| crystal | system | method | remark | result |
|---|---|---|---|---|
| 4H-SiC | carbon vacancy adjacent to silicon-site magnesium, 4H polytype, charge -2, Cs symmetry, local vibrational mode: the 3rd highest of 3, mostly of atoms other than the defect's Mg, in a phonon gap | DFT-r2SCAN | - | kinetic energy fraction of the mode localized on the smaller contributor of the 2 C neighbors at 2.10 Å from the defect Mg 0.02 |
| indium gallium oxide (amorphous, 2 In per 1 Ga) | O atom (bonded to 4 In; to 3 In without the defect; 3.23 Å from the defect) at an O vacancy with one H 4.1 Å away (charge -1; as H on metal; the missing O was bonded to 1 In and 2 Ga; the metals nearest to the vacant site are In at 1.6 Å, In at 1.6 Å, In at 2.9 Å, In at 3.2 Å and Ga at 3.5 Å) | LAK on r2SCAN geometries | such values missed their lab check; a learned potential made the glass; metals trap two of the electrons, and in HSE06 such forms are almost never as stable as charge +1 | ¹⁷O NMR quadrupolar coupling parameter C_Q 3.08 MHz |
| gaseous VH(vinyl)3 | name: hydridotrivinylvanadium | binary-encounter-Bethe (BEB) theory on Hartree-Fock orbitals with an ωB97M-V threshold | not checked against measurements | peak electron-impact total ionization cross section (TICS) 18.7 Å²; electron energy at the ionization cross section maximum 74 eV |
| amorphous InGaZnO₄ surface at a coverage of 6.9 OH per nm² | C atom (in C6H17HfN2O; bonded to 3 H and N; C-N 1.47 Å) of the adsorbed product of the step O-Hf(NEtMe)3* + H2O → O-Hf(NEtMe)2(OH)* + HNEtMe (earlier: Hf(NEtMe)4 binds at O-H and loses NEtMe as HNEtMe), coverage 0.86 × 10¹⁴ cm⁻² | HSE06 ΔSCF on r2SCAN+rVV10 geometries | its lab check passed, but had no case like this; one small patch, and a learned potential made the glass; the surface is metastable, as it has a lower form; the product may have lower forms | EB(C 1s) (adsorbate-free surface E_vac = 0, calibrated to one experimental line) 290.03 eV |